First-principles data

Ba$_2$SrTi$_3$O$_9$ in Cmm2, No. 35 by r²SCAN => distance between the nearest titanium and oxygen atoms 1.84 Å, distance between the nearest strontium and oxygen atoms 2.71 Å, distance between the nearest barium and oxygen atoms 2.78 Å
ThSe3 in P21/m by r²SCAN+rVV10 => Se–Se nearest-neighbor distance 2.37 Å, distance between the nearest thorium and selenium atoms 2.96 Å
Ba$_4$FeTaO$_8$ in Cmmm, No. 65 by r²SCAN+U => distance between the nearest tantalum and oxygen atoms 1.99 Å, distance between the nearest iron and oxygen atoms 2.03 Å, distance between the nearest barium and oxygen atoms 2.68 Å
MnTh$_2$N$_3$ in Immm, No. 71 by r²SCAN => distance between the nearest manganese and nitrogen atoms 1.90 Å, distance between the nearest thorium and nitrogen atoms 2.44 Å
Zr5Sb3S in P63/mcm by r²SCAN => distance between the nearest zirconium and sulfur atoms 2.61 Å, distance between the nearest zirconium and antimony atoms 2.95 Å
PdSiSe$_3$ in C2/m, No. 12 by r²SCAN+rVV10 => distance between the nearest silicon and selenium atoms 2.28 Å, distance between the nearest palladium and selenium atoms 2.45 Å
LN-type ZnTiO$_3$ by r²SCAN => distance between the nearest titanium and oxygen atoms 1.86 Å, distance between the nearest zinc and oxygen atoms 2.01 Å
CaCd$_2$As$_2$ in P$\bar{3}$m1, No. 164 by r²SCAN => distance between the nearest cadmium and arsenic atoms 2.71 Å, distance between the nearest calcium and arsenic atoms 3.07 Å